Calculated properties

- OH/H-terminated Si(100)-(2×1), one of each per dimer, with all OH groups on the same side of the dimer row, reaction O-H* + Hf(NEtMe)4 → O-Hf(NEtMe)3* + HNEtMe (first ligand exchange), 1.18 nm² cell: RPBE//r2SCAN+rVV10 (remark: not checked against measurements; crowded by its periodic images) reactant adsorption energy (negative if bound) 0.87 eV